DFT results

| Formula | System | Theory | Length of the newly formed Ge-Ge bond in the product [angstrom] |
|---|---|---|---|
| chlorine-covered germanium (111) surface | reaction GeH4(g) + Cl* → GeH3* + HCl(g) (exchange with a surface group; the two bonds swap partners) at a surface Ge atom, 1.25 nm² cell | r²SCAN+rVV10 | 2.45 |